HISS predicts that the •C≡Si3 defect near the interface of SiO2 on polar-face 4H-SiC in model 3 (0.9 Å into the 4H-SiC from its (000-1) carbon-face interface with SiO2 (interface 2)) (remark: one site in one model; one charge is only metastable; the same calculation in HSE06 failed its lab check) has an Et − Ev (+1/0), 4H-SiC of -0.03 eV.